DFT results

According to DFT-r2SCAN, Au1 Ni2 Pd9 [P4/mmm] has a density of states within about 0.4 eV of the Fermi energy of 1.147 states/eV per atom, a spin polarization ratio near the Fermi energy of -50.31 % and a highest spin moment of any atom of 1.104 μ_B.
At the DFT-HSE06 level, a neutral H interstitial in Ba3PdSn3 [P-1] (28-atom cell) shows a density of states within about 0.4 eV of the Fermi energy of 0.420 states/eV per atom.
According to HSEsol, O substituting for C (site 2 of 4) in NbTi5C6 [P2/m] (1 in 24) has a density of states within about 0.4 eV of the Fermi energy of 0.174 states/eV per atom.
According to DFT-HSE06, the point defect P_C in Ta2GaC MAX phase (1 in 8) has a density of states within about 0.4 eV of the Fermi energy of 0.327 states/eV per atom.